carbon (Fd-3m), substitutional gold (AuC), charge -1, 2 unpaired electrons, no free-carrier scattering, 1e20 defects/cm³ by r2SCAN + T-matrix and Boltzmann transport (remark: this method missed its lab check on dopants that give free carriers; leaves out scattering by the defect's spin or reorientation; rough, as its spin state depends on the k-points) => mean phonon-defect scattering rate τ⁻¹ at 4 THz from the force-constant perturbation VK alone 11 ns⁻¹, mean phonon-defect scattering rate τ⁻¹ at 6 THz from the force-constant perturbation VK alone 170 ns⁻¹, mean phonon-defect scattering rate τ⁻¹ at 8 THz from the force-constant perturbation VK alone 670 ns⁻¹, mean phonon-defect scattering rate τ⁻¹ at 12 THz from the force-constant perturbation VK alone 130 ns⁻¹, mean phonon-defect scattering rate τ⁻¹ at 16 THz from the force-constant perturbation VK alone 180 ns⁻¹, mean phonon-defect scattering rate τ⁻¹ at 24 THz from the force-constant perturbation VK alone 120 ns⁻¹
α-gallium nitride, sodium substitutional on gallium (NaGa), charge -2, no free-carrier scattering, 1e20 defects/cm³ by HSE06 (partly with r2SCAN force constants) + T-matrix and Boltzmann transport (remark: the same calculation in r2SCAN missed its lab check on dopants that give free carriers; the defect's scattering is probably a little low) => mean phonon-defect scattering rate τ⁻¹ at 1 THz from the force-constant perturbation VK alone 0.11 ns⁻¹, mean phonon-defect scattering rate τ⁻¹ at 1.5 THz from the force-constant perturbation VK alone 0.60 ns⁻¹, mean phonon-defect scattering rate τ⁻¹ at 2 THz from the force-constant perturbation VK alone 2.2 ns⁻¹, mean phonon-defect scattering rate τ⁻¹ at 3 THz from the force-constant perturbation VK alone 38 ns⁻¹, mean phonon-defect scattering rate τ⁻¹ at 4 THz from the force-constant perturbation VK alone 96 ns⁻¹, mean phonon-defect scattering rate τ⁻¹ at 6 THz from the force-constant perturbation VK alone 60 ns⁻¹
alpha-Ga2O3 (R-3c), Zn on Ga's site, charge -1, no free-carrier scattering, 1e20 defects/cm³ by PBEsol (partly with r2SCAN force constants) + T-matrix and Boltzmann transport (remark: the same calculation in r2SCAN missed its lab check on dopants that give free carriers; the defect's scattering is probably a little low) => mean phonon-defect scattering rate τ⁻¹ at 1.5 THz from the force-constant perturbation VK alone 0.17 ns⁻¹, mean phonon-defect scattering rate τ⁻¹ at 2 THz from the force-constant perturbation VK alone 0.59 ns⁻¹, mean phonon-defect scattering rate τ⁻¹ at 3 THz from the force-constant perturbation VK alone 7.6 ns⁻¹, mean phonon-defect scattering rate τ⁻¹ at 4 THz from the force-constant perturbation VK alone 25 ns⁻¹, mean phonon-defect scattering rate τ⁻¹ at 6 THz from the force-constant perturbation VK alone 33 ns⁻¹, mean phonon-defect scattering rate τ⁻¹ at 8 THz from the force-constant perturbation VK alone 69 ns⁻¹
diamond cubic silicon (Fd-3m), lithium interstitial (Li_i), charge +1, no free-carrier scattering, 1e20 defects/cm³ by HSE06 (partly with r2SCAN force constants) + T-matrix and Boltzmann transport (remark: the same calculation in r2SCAN missed its lab check on dopants that give free carriers) => mean phonon-defect scattering rate τ⁻¹ at 1 THz from the force-constant perturbation VK alone 0.0053 ns⁻¹, mean phonon-defect scattering rate τ⁻¹ at 1.5 THz from the force-constant perturbation VK alone 0.031 ns⁻¹, mean phonon-defect scattering rate τ⁻¹ at 2 THz from the force-constant perturbation VK alone 0.11 ns⁻¹, mean phonon-defect scattering rate τ⁻¹ at 3 THz from the force-constant perturbation VK alone 1.2 ns⁻¹, mean phonon-defect scattering rate τ⁻¹ at 4 THz from the force-constant perturbation VK alone 14 ns⁻¹, mean phonon-defect scattering rate τ⁻¹ at 6 THz from the force-constant perturbation VK alone 42 ns⁻¹
corundum (alumina), hafnium substitutional on aluminum (HfAl), neutral, 1 unpaired electron, 1e20 defects/cm³ by HSE06 (partly with r2SCAN force constants) + T-matrix and Boltzmann transport (remark: the same calculation in r2SCAN missed its lab check; leaves out scattering by the defect's spin or reorientation; the force constants are rough) => mean phonon-defect scattering rate τ⁻¹ at 2 THz from the force-constant perturbation VK alone 1.1 ns⁻¹, mean phonon-defect scattering rate τ⁻¹ at 3 THz from the force-constant perturbation VK alone 7.2 ns⁻¹, mean phonon-defect scattering rate τ⁻¹ at 4 THz from the force-constant perturbation VK alone 38 ns⁻¹, mean phonon-defect scattering rate τ⁻¹ at 6 THz from the force-constant perturbation VK alone 110 ns⁻¹, mean phonon-defect scattering rate τ⁻¹ at 8 THz from the force-constant perturbation VK alone 110 ns⁻¹, mean phonon-defect scattering rate τ⁻¹ at 12 THz from the force-constant perturbation VK alone 120 ns⁻¹
monoclinic HfO2 (P21/c), Ta on Hf's site, charge +1, no free-carrier scattering, 1e20 defects/cm³ by r2SCAN + T-matrix and Boltzmann transport (remark: this method missed its lab check on dopants that give free carriers; the defect's scattering is probably a little low; the change in the bonds probably reaches beyond the atoms calculated; the host's anharmonic force constants fit less well than usual) => mean phonon-defect scattering rate τ⁻¹ at 1.5 THz from the force-constant perturbation VK alone 0.19 ns⁻¹, mean phonon-defect scattering rate τ⁻¹ at 2 THz from the force-constant perturbation VK alone 0.68 ns⁻¹, mean phonon-defect scattering rate τ⁻¹ at 3 THz from the force-constant perturbation VK alone 4.6 ns⁻¹, mean phonon-defect scattering rate τ⁻¹ at 4 THz from the force-constant perturbation VK alone 9.8 ns⁻¹, mean phonon-defect scattering rate τ⁻¹ at 6 THz from the force-constant perturbation VK alone 14 ns⁻¹, mean phonon-defect scattering rate τ⁻¹ at 8 THz from the force-constant perturbation VK alone 28 ns⁻¹
zinc-blende GeSi, aluminum substitutional on germanium (AlGe), ordered model, charge -1, no free-carrier scattering, 1e20 defects/cm³ by r2SCAN + T-matrix and Boltzmann transport (remark: this method missed its lab check on dopants that give free carriers; the real, disordered material conducts heat much less well) => mean phonon-defect scattering rate τ⁻¹ at 0.5 THz from the force-constant perturbation VK alone 0.0027 ns⁻¹, mean phonon-defect scattering rate τ⁻¹ at 1 THz from the force-constant perturbation VK alone 0.044 ns⁻¹, mean phonon-defect scattering rate τ⁻¹ at 1.5 THz from the force-constant perturbation VK alone 0.24 ns⁻¹, mean phonon-defect scattering rate τ⁻¹ at 2 THz from the force-constant perturbation VK alone 1.1 ns⁻¹, mean phonon-defect scattering rate τ⁻¹ at 3 THz from the force-constant perturbation VK alone 23 ns⁻¹, mean phonon-defect scattering rate τ⁻¹ at 4 THz from the force-constant perturbation VK alone 17 ns⁻¹
zinc-blende indium phosphide (F-43m), yttrium substitutional on indium (YIn), neutral, 1e20 defects/cm³ by r2SCAN + T-matrix and Boltzmann transport (remark: this method missed its lab check) => mean phonon-defect scattering rate τ⁻¹ at 0.5 THz from the force-constant perturbation VK alone 0.11 ns⁻¹, mean phonon-defect scattering rate τ⁻¹ at 1 THz from the force-constant perturbation VK alone 2.8 ns⁻¹, mean phonon-defect scattering rate τ⁻¹ at 1.5 THz from the force-constant perturbation VK alone 42 ns⁻¹, mean phonon-defect scattering rate τ⁻¹ at 2 THz from the force-constant perturbation VK alone 41 ns⁻¹, mean phonon-defect scattering rate τ⁻¹ at 3 THz from the force-constant perturbation VK alone 13 ns⁻¹
zinc-blende gallium phosphide, vanadium substitutional on gallium, neutral, 2 unpaired electrons, 1e20 defects/cm³ by HSE06 (partly with r2SCAN force constants) + T-matrix and Boltzmann transport (remark: the same calculation in r2SCAN missed its lab check; leaves out scattering by the defect's spin or reorientation; from a small supercell, whose images affect the defect strongly) => mean phonon-defect scattering rate τ⁻¹ at 0.5 THz from the force-constant perturbation VK alone 0.0081 ns⁻¹, mean phonon-defect scattering rate τ⁻¹ at 1 THz from the force-constant perturbation VK alone 0.14 ns⁻¹, mean phonon-defect scattering rate τ⁻¹ at 1.5 THz from the force-constant perturbation VK alone 0.88 ns⁻¹, mean phonon-defect scattering rate τ⁻¹ at 2 THz from the force-constant perturbation VK alone 3.6 ns⁻¹, mean phonon-defect scattering rate τ⁻¹ at 3 THz from the force-constant perturbation VK alone 22 ns⁻¹
4H-SiC (P63mc), Zr on C's site, 4H polytype, quasi-cubic (k) C site, charge +1, 1 unpaired electron, Zr relaxed off the site, no free-carrier scattering, 1e20 defects/cm³ by PBEsol (partly with r2SCAN force constants) + T-matrix and Boltzmann transport (remark: the same calculation in r2SCAN missed its lab check on dopants that give free carriers; the defect's scattering is probably a little low; leaves out scattering by the defect's spin or reorientation; from a small supercell, whose images affect the defect strongly) => mean phonon-defect scattering rate τ⁻¹ at 2 THz from the force-constant perturbation VK alone 0.44 ns⁻¹, mean phonon-defect scattering rate τ⁻¹ at 3 THz from the force-constant perturbation VK alone 2.4 ns⁻¹, mean phonon-defect scattering rate τ⁻¹ at 4 THz from the force-constant perturbation VK alone 8.8 ns⁻¹, mean phonon-defect scattering rate τ⁻¹ at 6 THz from the force-constant perturbation VK alone 160 ns⁻¹, mean phonon-defect scattering rate τ⁻¹ at 8 THz from the force-constant perturbation VK alone 220 ns⁻¹, mean phonon-defect scattering rate τ⁻¹ at 12 THz from the force-constant perturbation VK alone 230 ns⁻¹
monoclinic ZrO2 (P21/c), As on Zr's site, charge -1, no free-carrier scattering, 1e20 defects/cm³ by r2SCAN + T-matrix and Boltzmann transport (remark: this method missed its lab check on dopants that give free carriers; the defect's scattering is probably a little low; the host's anharmonic force constants fit less well than usual) => mean phonon-defect scattering rate τ⁻¹ at 1.5 THz from the force-constant perturbation VK alone 0.98 ns⁻¹, mean phonon-defect scattering rate τ⁻¹ at 2 THz from the force-constant perturbation VK alone 3.6 ns⁻¹, mean phonon-defect scattering rate τ⁻¹ at 3 THz from the force-constant perturbation VK alone 33 ns⁻¹, mean phonon-defect scattering rate τ⁻¹ at 4 THz from the force-constant perturbation VK alone 76 ns⁻¹, mean phonon-defect scattering rate τ⁻¹ at 6 THz from the force-constant perturbation VK alone 82 ns⁻¹, mean phonon-defect scattering rate τ⁻¹ at 8 THz from the force-constant perturbation VK alone 110 ns⁻¹
bixbyite In2O3 (Ia-3), interstitial F, charge -1, no free-carrier scattering, 1e20 defects/cm³ by PBEsol (partly with r2SCAN force constants) + T-matrix and Boltzmann transport (remark: the same calculation in r2SCAN missed its lab check on dopants that give free carriers; the defect's scattering is probably a little low) => mean phonon-defect scattering rate τ⁻¹ at 0.5 THz from the force-constant perturbation VK alone 0.032 ns⁻¹, mean phonon-defect scattering rate τ⁻¹ at 1 THz from the force-constant perturbation VK alone 0.41 ns⁻¹, mean phonon-defect scattering rate τ⁻¹ at 1.5 THz from the force-constant perturbation VK alone 1.7 ns⁻¹, mean phonon-defect scattering rate τ⁻¹ at 2 THz from the force-constant perturbation VK alone 4.8 ns⁻¹, mean phonon-defect scattering rate τ⁻¹ at 3 THz from the force-constant perturbation VK alone 20 ns⁻¹, mean phonon-defect scattering rate τ⁻¹ at 4 THz from the force-constant perturbation VK alone 24 ns⁻¹
zinc-blende indium arsenide, calcium substitutional on indium (CaIn), charge -1, no free-carrier scattering, 1e20 defects/cm³ by HSE06 (partly with r2SCAN force constants) + T-matrix and Boltzmann transport (remark: the same calculation in r2SCAN missed its lab check on dopants that give free carriers; the defect's scattering is probably a little low) => mean phonon-defect scattering rate τ⁻¹ at 0.5 THz from the force-constant perturbation VK alone 0.32 ns⁻¹, mean phonon-defect scattering rate τ⁻¹ at 1 THz from the force-constant perturbation VK alone 25 ns⁻¹, mean phonon-defect scattering rate τ⁻¹ at 1.5 THz from the force-constant perturbation VK alone 76 ns⁻¹, mean phonon-defect scattering rate τ⁻¹ at 2 THz from the force-constant perturbation VK alone 38 ns⁻¹
zinc-blende boron nitride, silicon substitutional on boron (SiB), charge +1, no free-carrier scattering, 1e20 defects/cm³ by HSE06 (partly with r2SCAN force constants) + T-matrix and Boltzmann transport (remark: the same calculation in r2SCAN missed its lab check on dopants that give free carriers; the defect's scattering is probably a little low) => mean phonon-defect scattering rate τ⁻¹ at 3 THz from the force-constant perturbation VK alone 0.016 ns⁻¹, mean phonon-defect scattering rate τ⁻¹ at 4 THz from the force-constant perturbation VK alone 0.052 ns⁻¹, mean phonon-defect scattering rate τ⁻¹ at 6 THz from the force-constant perturbation VK alone 0.29 ns⁻¹, mean phonon-defect scattering rate τ⁻¹ at 8 THz from the force-constant perturbation VK alone 1.1 ns⁻¹, mean phonon-defect scattering rate τ⁻¹ at 12 THz from the force-constant perturbation VK alone 7.2 ns⁻¹, mean phonon-defect scattering rate τ⁻¹ at 16 THz from the force-constant perturbation VK alone 36 ns⁻¹
zinc-blende gallium arsenide (F-43m), chlorine substitutional on arsenic (ClAs), charge +2, no free-carrier scattering, 1e20 defects/cm³ by HSE06 (partly with r2SCAN force constants) + T-matrix and Boltzmann transport (remark: the same calculation in r2SCAN missed its lab check on dopants that give free carriers; the defect's scattering is probably a little low; rough, as a distortion around the defect is nearly unstable) => mean phonon-defect scattering rate τ⁻¹ at 0.5 THz from the force-constant perturbation VK alone 0.31 ns⁻¹, mean phonon-defect scattering rate τ⁻¹ at 1 THz from the force-constant perturbation VK alone 17 ns⁻¹, mean phonon-defect scattering rate τ⁻¹ at 1.5 THz from the force-constant perturbation VK alone 56 ns⁻¹, mean phonon-defect scattering rate τ⁻¹ at 2 THz from the force-constant perturbation VK alone 20 ns⁻¹, mean phonon-defect scattering rate τ⁻¹ at 3 THz from the force-constant perturbation VK alone 30 ns⁻¹, mean phonon-defect scattering rate τ⁻¹ at 4 THz from the force-constant perturbation VK alone 130 ns⁻¹
zinc-blende AlAs (F-43m), O on As's site, charge +1, O relaxed off the site, no free-carrier scattering, 1e20 defects/cm³ by HSE06 (partly with r2SCAN force constants) + T-matrix and Boltzmann transport (remark: the same calculation in r2SCAN missed its lab check on dopants that give free carriers; the defect's scattering is probably a little low) => mean phonon-defect scattering rate τ⁻¹ at 0.5 THz from the force-constant perturbation VK alone 0.030 ns⁻¹, mean phonon-defect scattering rate τ⁻¹ at 1 THz from the force-constant perturbation VK alone 0.63 ns⁻¹, mean phonon-defect scattering rate τ⁻¹ at 1.5 THz from the force-constant perturbation VK alone 5.2 ns⁻¹, mean phonon-defect scattering rate τ⁻¹ at 2 THz from the force-constant perturbation VK alone 36 ns⁻¹, mean phonon-defect scattering rate τ⁻¹ at 3 THz from the force-constant perturbation VK alone 75 ns⁻¹, mean phonon-defect scattering rate τ⁻¹ at 4 THz from the force-constant perturbation VK alone 110 ns⁻¹
wurtzite AlN (P63mc), Mn on Al's site, charge +2, 2 unpaired electrons, no free-carrier scattering, 1e20 defects/cm³ by r2SCAN + T-matrix and Boltzmann transport (remark: this method missed its lab check on dopants that give free carriers; the defect's scattering is probably a little low; leaves out scattering by the defect's spin or reorientation) => mean phonon-defect scattering rate τ⁻¹ at 2 THz from the force-constant perturbation VK alone 0.13 ns⁻¹, mean phonon-defect scattering rate τ⁻¹ at 3 THz from the force-constant perturbation VK alone 0.63 ns⁻¹, mean phonon-defect scattering rate τ⁻¹ at 4 THz from the force-constant perturbation VK alone 2.0 ns⁻¹, mean phonon-defect scattering rate τ⁻¹ at 6 THz from the force-constant perturbation VK alone 11 ns⁻¹, mean phonon-defect scattering rate τ⁻¹ at 8 THz from the force-constant perturbation VK alone 57 ns⁻¹, mean phonon-defect scattering rate τ⁻¹ at 12 THz from the force-constant perturbation VK alone 85 ns⁻¹
diamond-cubic germanium (Fd-3m), boron interstitial (B_i), charge +1, no free-carrier scattering, 1e20 defects/cm³ by HSE06 (partly with r2SCAN force constants) + T-matrix and Boltzmann transport (remark: the same calculation in r2SCAN missed its lab check on dopants that give free carriers; from a small supercell, whose images affect the defect strongly) => mean phonon-defect scattering rate τ⁻¹ at 0.5 THz from the force-constant perturbation VK alone 0.0047 ns⁻¹, mean phonon-defect scattering rate τ⁻¹ at 1 THz from the force-constant perturbation VK alone 0.12 ns⁻¹, mean phonon-defect scattering rate τ⁻¹ at 1.5 THz from the force-constant perturbation VK alone 1.4 ns⁻¹, mean phonon-defect scattering rate τ⁻¹ at 2 THz from the force-constant perturbation VK alone 35 ns⁻¹, mean phonon-defect scattering rate τ⁻¹ at 3 THz from the force-constant perturbation VK alone 100 ns⁻¹, mean phonon-defect scattering rate τ⁻¹ at 4 THz from the force-constant perturbation VK alone 93 ns⁻¹
cubic boron arsenide (F-43m), zinc interstitial (Zn_i), charge +2, no free-carrier scattering, 1e20 defects/cm³ by r2SCAN + T-matrix and Boltzmann transport (remark: this method missed its lab check on dopants that give free carriers) => mean phonon-defect scattering rate τ⁻¹ at 1.5 THz from the force-constant perturbation VK alone 0.13 ns⁻¹, mean phonon-defect scattering rate τ⁻¹ at 2 THz from the force-constant perturbation VK alone 0.46 ns⁻¹, mean phonon-defect scattering rate τ⁻¹ at 3 THz from the force-constant perturbation VK alone 3.4 ns⁻¹, mean phonon-defect scattering rate τ⁻¹ at 4 THz from the force-constant perturbation VK alone 21 ns⁻¹, mean phonon-defect scattering rate τ⁻¹ at 6 THz from the force-constant perturbation VK alone 74 ns⁻¹, mean phonon-defect scattering rate τ⁻¹ at 8 THz from the force-constant perturbation VK alone 78 ns⁻¹
magnesium oxide (Fm-3m), boron substitutional on magnesium (BMg), charge -1, B relaxed off the site, no free-carrier scattering, 1e20 defects/cm³ by r2SCAN + T-matrix and Boltzmann transport (remark: this method missed its lab check on dopants that give free carriers; the defect's scattering is probably a little low) => mean phonon-defect scattering rate τ⁻¹ at 2 THz from the force-constant perturbation VK alone 1.2 ns⁻¹, mean phonon-defect scattering rate τ⁻¹ at 3 THz from the force-constant perturbation VK alone 9.7 ns⁻¹, mean phonon-defect scattering rate τ⁻¹ at 4 THz from the force-constant perturbation VK alone 140 ns⁻¹, mean phonon-defect scattering rate τ⁻¹ at 6 THz from the force-constant perturbation VK alone 190 ns⁻¹, mean phonon-defect scattering rate τ⁻¹ at 8 THz from the force-constant perturbation VK alone 170 ns⁻¹, mean phonon-defect scattering rate τ⁻¹ at 12 THz from the force-constant perturbation VK alone 210 ns⁻¹
wurtzite ZnO (P63mc), Zr on Zn's site, charge +2, no free-carrier scattering, 1e20 defects/cm³ by HSE06 (partly with r2SCAN force constants) + T-matrix and Boltzmann transport (remark: the same calculation in r2SCAN missed its lab check on dopants that give free carriers; the defect's scattering is probably a little low; the change in the bonds probably reaches beyond the atoms calculated; the longest shear waves are probably too slow) => mean phonon-defect scattering rate τ⁻¹ at 0.5 THz from the force-constant perturbation VK alone 0.48 ns⁻¹, mean phonon-defect scattering rate τ⁻¹ at 1 THz from the force-constant perturbation VK alone 5.6 ns⁻¹
indium gallium zinc oxide (R3m), boron substitutional on gallium (BGa), ordered model, neutral, 1e20 defects/cm³ by HSE06 (partly with r2SCAN force constants) + T-matrix and Boltzmann transport (remark: the same calculation in r2SCAN missed its lab check; the real, disordered material conducts heat much less well) => mean phonon-defect scattering rate τ⁻¹ at 0.5 THz from the force-constant perturbation VK alone 0.021 ns⁻¹, mean phonon-defect scattering rate τ⁻¹ at 1 THz from the force-constant perturbation VK alone 0.25 ns⁻¹, mean phonon-defect scattering rate τ⁻¹ at 1.5 THz from the force-constant perturbation VK alone 1.3 ns⁻¹, mean phonon-defect scattering rate τ⁻¹ at 2 THz from the force-constant perturbation VK alone 6.7 ns⁻¹, mean phonon-defect scattering rate τ⁻¹ at 3 THz from the force-constant perturbation VK alone 58 ns⁻¹, mean phonon-defect scattering rate τ⁻¹ at 4 THz from the force-constant perturbation VK alone 75 ns⁻¹
SeZn, B atom occupying a Zn lattice site, charge state +1, free-carrier scattering neglected, defect concentration 1 × 10²⁰ cm⁻³ by PBEsol (partly with r2SCAN force constants) + T-matrix and Boltzmann transport (remark: the same calculation in r2SCAN missed its lab check on dopants that give free carriers; the defect's scattering is probably a little low) => mean phonon-defect scattering rate τ⁻¹ at 0.5 THz from the force-constant perturbation VK alone 0.026 ns⁻¹, mean phonon-defect scattering rate τ⁻¹ at 1 THz from the force-constant perturbation VK alone 0.72 ns⁻¹, mean phonon-defect scattering rate τ⁻¹ at 1.5 THz from the force-constant perturbation VK alone 9.2 ns⁻¹, mean phonon-defect scattering rate τ⁻¹ at 2 THz from the force-constant perturbation VK alone 37 ns⁻¹, mean phonon-defect scattering rate τ⁻¹ at 3 THz from the force-constant perturbation VK alone 61 ns⁻¹
rutile SnO2 (P42/mnm), Ca on Sn's site, charge -2, no free-carrier scattering, 1e20 defects/cm³ by PBEsol (partly with r2SCAN force constants) + T-matrix and Boltzmann transport (remark: the same calculation in r2SCAN missed its lab check on dopants that give free carriers; the defect's scattering is probably a little low) => mean phonon-defect scattering rate τ⁻¹ at 1.5 THz from the force-constant perturbation VK alone 0.96 ns⁻¹, mean phonon-defect scattering rate τ⁻¹ at 2 THz from the force-constant perturbation VK alone 11 ns⁻¹, mean phonon-defect scattering rate τ⁻¹ at 3 THz from the force-constant perturbation VK alone 60 ns⁻¹, mean phonon-defect scattering rate τ⁻¹ at 4 THz from the force-constant perturbation VK alone 61 ns⁻¹, mean phonon-defect scattering rate τ⁻¹ at 6 THz from the force-constant perturbation VK alone 110 ns⁻¹, mean phonon-defect scattering rate τ⁻¹ at 8 THz from the force-constant perturbation VK alone 74 ns⁻¹
zinc-blende boron phosphide, molybdenum substitutional on boron (MoB), charge +1, 2 unpaired electrons, no free-carrier scattering, 1e20 defects/cm³ by r2SCAN + T-matrix and Boltzmann transport (remark: this method missed its lab check on dopants that give free carriers; leaves out scattering by the defect's spin or reorientation) => mean phonon-defect scattering rate τ⁻¹ at 1.5 THz from the force-constant perturbation VK alone 0.16 ns⁻¹, mean phonon-defect scattering rate τ⁻¹ at 2 THz from the force-constant perturbation VK alone 0.53 ns⁻¹, mean phonon-defect scattering rate τ⁻¹ at 3 THz from the force-constant perturbation VK alone 3.2 ns⁻¹, mean phonon-defect scattering rate τ⁻¹ at 4 THz from the force-constant perturbation VK alone 14 ns⁻¹, mean phonon-defect scattering rate τ⁻¹ at 6 THz from the force-constant perturbation VK alone 230 ns⁻¹, mean phonon-defect scattering rate τ⁻¹ at 8 THz from the force-constant perturbation VK alone 170 ns⁻¹